r2SCAN run on SrCa2Al2 [C2/m, monoclinic] finished: average QTAIM charge of Sr = 1.30 e, average QTAIM charge of Ca = 1.00 e, average QTAIM charge of Al = -1.65 e
DD-RSH-CAM run on rutile (TiO2), F atom occupying an O lattice site (F_O) (remark: further charges may be stable) finished: classical nonradiative hole-trapping barrier (defect charge 0 before capture) = 0.98 eV
r²SCAN+rVV10 run on Ba4PtCuZn2 [Amm2, orthorhombic] finished: (ρλ)_max (worst transport axis) = 66.3 ×10⁻¹⁶ Ω m²
r²SCAN+rVV10 with HSE06 band edges run on α-W(110) contact on Pb2ZrTiO6(110) [perovskite (100)] (remark: this method failed a lab check: a barrier's change between two metals on one substrate) finished: n-type Schottky barrier = 0.10 eV
r2SCAN run on IrGa2Al [Cmcm, orthorhombic] finished: EFG Vzz (Ir) = 20.7 ×10²¹ V/m², ηQ(Ir) = 0.56, magnitude of CQ(Ir) = 409 MHz, Ir NQR frequency ν_NQR (highest line) = 215 MHz
HSE06 run on 2H-MoS2 [P63/mmc], Nb on Mo's site next to interstitial H (remark: at or just beyond a band edge in HSE06) finished: ε(0/1-) − Ev = 1.39 eV, Ec − ε(0/1-) = -0.06 eV
G0W0 from r²SCAN run on argyrodite-type Ag7AsS6, on the r2SCAN structure finished: calculated Eg = 1.68 eV
LDA run on VOCl [Pmmn] finished: net magnetization = 0.00 μB/atom
r2SCAN run on Fe5Si3 on Si(001) finished: energy per unit interface area = 1.11 J m-2
r2SCAN run on LiPu2N3 [Immm] finished: V/N = 14.2 A^3/atom
r2SCAN run on Rh3AuB [R-3m, rhombohedral] finished: ηQ(Rh) = 0.36, EFG Vzz (Au) = 8.29 ×10²¹ V/m², ηQ(Au) = 0.00, magnitude of CQ(Au) = 110 MHz, Au NQR frequency ν_NQR (highest line) = 54.8 MHz
r²SCAN with spin–orbit coupling run on Y2Fe3Ir2B4 [Fmmm, orthorhombic] finished: magnetocrystalline anisotropy coefficient = 2.13 MJ/m³, E_MAE = 0.63 meV per magnetic atom